Computed values

La4P3N (#221); LDA (remark: doubtful: it includes the strain energy of another functional's geometry); ΔE_mix vs. Fm-3m LaN and Fm-3m LaP: 190.2 meV atom⁻¹